Calculated properties

Calculations on a thin (10-10)-oriented layer of scandium gallium nitride (Sc2GaN3) (roughly 8 Å in thickness, a {211} face of the cubic parent, outermost scandium substituted with bismuth) with DFT-PBEsol yield a work function of 4.2 eV.
With DFT-r2SCAN, we obtain for AsNbPTa(010) in Imm2 (t_film = 5.1 Å) a work function of 4.5 eV.
Calculations on the (10-10) surface of InP in P63/mmc (6.7 Å film) with DFT (LDA) yield a work function of 5.4 eV. Measurements on InP (zincblende, F-43m) find a work function of 4.65 eV (5e+15 carriers per cm³, 300 K, n-type, photoemission).
With DFT (LDA), we obtain for a nanosheet of MoSeTe in Pm (1-layer slab) a work function of 4.9 eV.
Calculations on the (110) surface of LiZn in Pm-3m (12.9 Å film) with DFT-PBEsol yield a work function of 3.4 eV.
Calculations on the (111) face of Co-Al compound CoAl3 in Pm-3m (t_film = 8.7 Å) with DFT-PBEsol yield a work function of 4.3 eV.
Calculations on WC-type chromium monocarbide(11-20) in P-6m2 (t_film = 5.3 Å) with optB88-vdW (remark: doubtful) yield a work function of 4.3 eV.
Calculations on the (100) surface of PtNiSi2 in Pmn21 (5.2 Å film) with DFT-PBEsol yield a work function of 4.8 eV.
Calculations on the (110) face of Co-Ni-Cu compound CoNiCu in I4mm (t_film = 3.5 Å) with DFT-PBEsol yield a work function of 4.7 eV.
Calculations on a sheet of ZrSnSe2Te2 in P2/m (2 layers) with PBE+D3(BJ) yield a work function of 5.4 eV.
With revPBE, we obtain for the (100) face of Ta-W-Mo compound TaWMo in Fmm2 (t_film = 4.8 Å) a work function of 3.3 eV.
Calculations on a nanosheet of titanium aluminum iodide (Ti5AlI2) in I4/mmm (1-layer slab) with PBE+D3(BJ) yield a work function of 3.8 eV.